Simulation summary

DFT-r2SCAN predicts that a $\mathrm{Bi_{Sn}}$ center in cubic Nb$_3$Sn (site fraction 1/8) has a substitution energy E$_{sub}$ of 0.73 eV. DFT-HSE06 predicts that NbRuP (010) (Pnma) (5.6-Å-thick slab) has a calculated E$_g$ of 0.00 eV. DFT-HSE06 gives Mg$_2$Sn$_2$GeO$_8$ (100) (C2/m) (5.0-Å-thick slab) a calculated lowest direct bandgap of 4.676 eV. DFT-r2SCAN gives a $\mathrm{Nb_{Sc}}$ center in Sc$_2$PdCu$_2$ (P4/mbm) (site fraction 1/12) a cell parameter a of 6.907 Å, a unit-cell parameter c of 3.426 Å, a mean dopant-site bond length (CN = 6) of 2.603 Å and a lattice volume change on a per-atom basis of -1.093 %. DFT-r2SCAN gives Ni$_3$AgSn$_2$Bi (010) (Cm) (8.3-Å-thick slab) a calculated E$_g$ of 0.00 eV. SOGGA11 gives Ni2Cu4Sn7Sb (Pm) (remark: doubtful: it includes the strain energy of another functional's geometry) an enthalpy of mixing ΔH$_{mix}$ from the R$\bar{3}$m end members NiCu$_2$Sn$_4$ and NiCu$_2$Sb$_4$ of 6.694 meV per atom. vdW-DF3-opt2 predicts that ScTiCu$_4$Al$_2$ (Fddd) has a near-Fermi-level density of states (DOS, window half-width ≈ 0.4 eV) of 0.338 states/eV per atom. EV93 gives a neutral $\mathrm{V_{Zn}}$ center (site 2 of 3) in SrMg$_2$Zn$_9$ (C2/m) (calculated in a cell of 36 atoms) a near-Fermi-level density of states (DOS, window half-width ≈ 0.4 eV) of 0.299 states/eV per atom. DFT-HSE06 gives a (0001) film of Ca3Mg4Y2 (about 10 Å thick (on the ordered crystal's own axes), with Sr for the outermost Ca) a calculated E$_g$ of 0.00 eV. DFT-PBEsol predicts that a $\mathrm{Mo_{Ti}}$ center in δ′-Ti$_2$N (site fraction 1/20) has a substitution energy E$_{sub}$ of 1.33 eV. DFT-r2SCAN predicts that Cd$_6$HgSeTe$_6$ (R3m) has a calculated largest gap near E$_F$ of 0.498 eV and a calculated occupied-unoccupied gap of 0.498 eV. r2SCAN+rVV10 gives V$_3$CoNi$_2$ (110) (P4/mmm) (5.3-Å-thick slab) a near-Fermi-level density of states (DOS, window half-width ≈ 0.2 eV) of 1.261 states/eV per atom.